1. clean Si$_{0.5}$Ge$_{0.5}$(001)-2×1 slab, band of the twist of SiH2 bonded to two Si (mixed with the wag of SiH2 bonded to two Si; rock of SiH3 bonded to Si; one mode per cell) at the reacting site after the step Si2H6(g) → Si2H5* + H* (at the two atoms of one dimer (bare Si and bare Si)), 2.5 nm² cell: PBEsol (remark: the product may have lower forms) harmonic vibrational wavenumber ν̃ 635 cm^-1
2. hydroxylated α-Al$_{2}$O$_{3}$(0001) slab carrying 15.3 bridging OH groups per square nanometre, reaction O-H* + O-Ta(NtBu)(NEt2)2* → (O)2Ta(NtBu)(NEt2)* + HNEt2 (later ligand exchange; following O-H* + Ta(NtBu)(NEt2)3 → O-Ta(NtBu)(NEt2)2* + HNEt2; the grafted Ta is bonded to one O and two OH of the surface), 1.37 nm² cell: r²SCAN+rVV10 (remark: this method missed its lab check on barriers; the path ends above the lowest product, and the step's own rise may be far lower) overall activation energy (maximum energy increase from any state to any later state, including desorption) 1.96 eV
3. second transition state in the aqueous cleavage of the B-O bond of B(OH)2-OSi(OH)3 (a cluster model of borosilicate glass) by F⁻, 2 further explicit waters, etchant at 1 mol/L, associative path; at this point: B-O breaks: B3LYP-D4/C-PCM length of the B–O bond to the leaving group 2.407 Å, magnitude of the imaginary frequency ν‡ 115 cm^-1
4. ordered In$_{0.25}$Al$_{0.75}$As (space group P$\bar{4}$3m), substitutional Nb on the Al site (NbAl), an ordered alloy: r2SCAN nearest-neighbour Nb–As distance, charge state +2 2.50 Å, magnitude of the Nb displacement from its lattice site for defect charge +2 0.02 Å, nearest-neighbour Nb–As distance, charge state +1 2.54 Å, magnitude of the Nb displacement from its lattice site for defect charge +1 0.01 Å, nearest-neighbour Nb–As distance, charge state 0 2.57 Å, magnitude of the Nb displacement from its lattice site for defect charge 0 0.01 Å
5. wet-etch step in which H$_{2}$SO$_{4}$ in water breaks the W-O bond of the WO$_{3}$ cluster model WO$_{2}$(OH)-OWO$_{2}$OH, 3 further explicit waters, etchant at 1 mol/L, its parts already together, a path on which the metal first binds the new group: PBE0-D3(BJ)/SMD//B3LYP-D4 (remark: this method missed its lab check; includes the metal's uptake of water; the metal may hold too few waters; forms with a further bridge, which can be much lower, were left out) ΔG$_{PC}$ relative to isolated reactants (T = 25 °C) 5.6 kJ mol⁻¹
6. TaC (space group Fm$\bar{3}$m), substitutional Cr on the Ta site (CrTa): RPBE on r²SCAN geometries (remark: not checked against measurements) defect formation energy of dissolved Cr, chemical potentials fixed by bulk Cr and bulk Ta 1.61 eV
7. bare Ti(0001), surface Ti atom (bonded to 9 Ti, and to C and Co of the adsorbate; 0.2 Å above the adsorbate-free surface's top heavy atom) beside the adsorbed product of the step CoCp(CO)2 → Co(C5H5)(CO)* + CO*, coverage 0.84 per nm²: r²SCAN ΔSCF on r²SCAN+rVV10 geometries (remark: its lab check passed, but had no case like this; the product may have lower forms) Ti 2p3/2 core-level binding energy (CLBE, Fermi-level reference, aligned to one measured peak) 453.72 eV, Ti 2p3/2 chemical shift referenced to the substrate's own Ti 2p3/2 line 0.00 eV, Ti 2p3/2 BE shift from the substrate line (initial-state part only) 0.16 eV, relaxation contribution to the Ti 2p3/2 chemical shift with respect to the substrate peak -0.16 eV
8. a single Zn adatom on bare NiSi(010), in the setting Pnma, whose b is the shortest axis, including any reaction with the surface: RPBE (remark: the same calculation in r2SCAN+rVV10 missed its lab check; it reacts with the surface, and a lower structure may well be missing; the thin slab distorts; the surface is metastable, as it has a lower form) adatom binding energy E$_{b}$, free-atom reference (positive = bound) 1.17 eV
9. reaction Cu(hfac)(vtms)(g) + 11/6 [AlH(CH3)2]3(g) → CuAl2(s) + AlH2(hfac)(g) + 5/2 Al(CH3)3(g) + vtms(g) + 7/2 CH4(g), hfac: hexafluoroacetylacetonate, vtms: vinyltrimethylsilane, SiC5H12: ωB97M-V with measured sublimation enthalpies and rev-vdW-DF2's formation energy of the solid (remark: this method missed its lab check) ΔH$_{r}$ at 298 K -1.37 eV
10. Ga dangling bond (backed by two As and one O) with added SH near the interface of Al2O3 on cation-terminated In0.5Ga0.5As(001), 0.4 Å into the In0.5Ga0.5As from interface 1, the upper cation-terminated (001) face of In0.5Ga0.5As against Al2O3: HSE06 (remark: one site in one model) spin-only total magnetic moment of the supercell, charge state 0 0.00 μB
11. CH$_{3}$OH* → CH$_{2}$OH* + H* on Ru(0001) precovered with 11.8 F/nm², 1.02 nm² cell: harmonic transition-state theory on optB88-vdW//rev-vdW-DF2 (remark: the same calculation in rev-vdW-DF2 missed its lab check on clean surfaces' barriers; the layer rearranges into a higher form than its reference, and a lower one may exist; the barrier may be too high, as the path starts above the reactants' lowest state) log₁₀(k_−1/s⁻¹), reverse step, per site with θ = 1 for each reacting adsorbate, T = 300 °C 12.1
12. H at the fcc Cu Σ27 (115) symmetric tilt boundary about [1$\bar{1}$0], 1.0 solute atoms per nm²: PBEsol (remark: the same calculation in r2SCAN missed its lab check; may depend on the cell's size) segregation energy at the most stable site, relative to the most stable site in bulk Cu (negative = bound) -0.13 eV
13. Ta$_{2}$N (space group P$\bar{3}$1m), Br bound to the N vacancy, the lowest of the inequivalent N sites: r2SCAN (remark: not checked against measurements; the lowest interstitial has a host atom off its site, which may take a high barrier to reach; in the undisturbed crystal it would dissolve less, bind to vacancies more strongly and perhaps move faster; the small cell strains the interstitial, raising its energy) log₁₀ c$_{v}$ for 50% Br trapping at 100 °C (c$_{v}$ in vacancies per host atom) -30.9, log₁₀ c$_{v}$ for 50% Br trapping at 400 °C (c$_{v}$ in vacancies per host atom) -17.0, log₁₀ c$_{v}$ for 50% Br trapping at 800 °C (c$_{v}$ in vacancies per host atom) -10.5
14. non-crystalline In–Ga–Zn oxide with [In]:[Ga]:[Zn] = 1:4:1, Zn atom (bonded to 4 O; 3.46 Å from the defect) at an O vacancy (charge 0; the missing O was bonded to 3 Ga; nearest metals Ga at 1.5 Å, Ga at 1.6 Å, Ga at 2.6 Å, Ga at 3.5 Å and Zn at 3.5 Å): r2SCAN (remark: such values missed their lab check; a learned potential made the glass) ⁶⁷Zn C_Q 38.0 MHz, η$_{Q}$ 0.38
15. monoclinic HfO$_{2}$ (space group P2$_{1}$/c), Ta at an interstitial site (Ta$_\text{i}$), in its lowest form at each charge: DD-r²SCAN (remark: not checked against measurements) relaxation volume in charge state 0 14.3 Å3
16. AlN, substitutional Y on the Al site complexed with substitutional Zr on the Al site (YAl–ZrAl), charge -1, spin 1, about Cs symmetry, nucleus: Zr with 5 N at 2.10 to 2.79 Å, part of the defect and with the most spin: PBEsol on HSE06 geometries (remark: hardly checked against measurements for such a metal; sensitive to the k-mesh; the orbital term is left out, and may be large; the isotropic part lacks core polarization) ⁹¹Zr anisotropic hyperfine coupling constant b (A∥ = a + 2b) -7.50 MHz
17. tetragonal (P42/nmc) HfO$_{2}$ doped with 12.5 at.% Ce (cation basis), clamped to the polar phase's (111) plane at 0% biaxial strain, in its own lowest orientation, one quasi-random Hf28Ce4O64 cell: LDA (remark: the same calculation in r2SCAN+rVV10 missed its lab check; the tetragonal cell is distorted, and is tetragonal only on average) total energy relative to the ferroelectric orthorhombic (Pca2_1) film 31.7 meV per formula unit
18. α-cristobalite SiO$_{2}$(101) with 4.9 NH$_{2}$ per nm², etch step (*O)3Si(NH2) + HCl(g) → (*O)3SiCl + NH3(g) (HCl replacing NH2), 1.63 nm² cell: r²SCAN+rVV10 (remark: this method missed its lab check on barriers; a higher saddle may lie on the way; a lower path may exist; a proton is already shared or passed in the adsorbed state; the saddle covers only a later part of the step; the surface is metastable, as it has a lower form) E$_{a}$ (from the adsorbed state) 1.21 eV
19. bare Ag(111) substrate, ordered monolayer of the phosphonic acid C6H6F9O3P (R-PO(OH)2 → RPO3H* + ½ H2, R = 1H,1H,2H,2H-perfluorohexyl), 2.32 molecules per nm², 1 per cell: rev-vdW-DF2 (remark: this kind of calculation missed its lab check; such tilts were far too large) chain tilt with respect to the substrate normal 64 degrees
20. platinum interstitial in amorphous Si$_{2}$N$_{2}$O, mean over cells' lowest sites: r2SCAN (remark: not checked against measurements; a learned potential made the glass; the guest binds to a flaw of the glass in some cells; charge or spin leaves the guest in some cells; inside a band) trap level E$_{t}$ − E$_{v}$ (+3/+2) -1.42 eV
21. cubic diamond (C), Mo on a lattice site (MoC), charge 0, spin 1, about Td symmetry, nucleus: Mo with 12 C at 1.86 to 2.59 Å, part of the defect and with the most spin: HSE06 N↑ − N↓ in the atom's Voronoi cell 1.474 electrons, s-orbital spin population in the atom's PAW sphere 0.010 electrons, N$_{p}$↑ − N$_{p}$↓ in the atom's PAW sphere -0.008 electrons, N$_{d}$↑ − N$_{d}$↓ in the atom's PAW sphere 1.367 electrons
22. *CH$_{2}$CCHCHCHCCH → *CHCCHCHCHCCH + *H over Rh(100): harmonic transition-state theory on RPBE//rev-vdW-DF2 log10 k$_{fwd}$ (s⁻¹) at 200 °C 10.9, log10 k$_{fwd}$ (s⁻¹) at 300 °C 11.3, log10 k$_{fwd}$ (s⁻¹) at 400 °C 11.6, log₁₀(k_−1/s⁻¹), reverse step, per site with θ = 1 for each reacting adsorbate, T = 300 °C 7.1, log₁₀ of the surface reaction probability per collision from the gas phase at 300 °C 0.0
23. InGaZnO$_{4}$:Pb (R3m, 11.1% substitution on the Zn site, [Pb] = 1.4×10²¹ cm⁻³), crystal with Ga and Zn in separate layers, periodic array of neutral dopants, at the undoped r2SCAN lattice, no spin-orbit coupling: TASK on r²SCAN geometries (remark: not checked against measurements) calculated centroid of the Pb s-derived gap state above the VBM 1.31 eV, calculated bottom of the Pb s level in the gap, above the valence band edge 1.08 eV, calculated Pb s gap-band top above the valence-band top 1.37 eV, electron filling of the in-gap Pb s impurity band 100 %, Pb share of the in-gap Pb s level 29 %
24. InGaZnO4 (R3m) with Pb on 25% of the Zn sites (3.1×10²¹ cm⁻³), crystal with Ga and Zn in separate layers, periodic array of neutral dopants, at the undoped r2SCAN lattice, site symmetry m, no spin-orbit coupling: r2SCAN (remark: not checked against measurements; the host is distorted throughout the cell; the conduction band edge is ill-defined) doping-induced shift of the lowest level of the split conduction band edge -1.291 eV, spectral weight of the lowest level of the split conduction band edge 54 %, energy shift on doping of the second-lowest component of the split conduction band minimum 1.034 eV, CB-edge spectral weight in the 2nd-lowest split level 43 %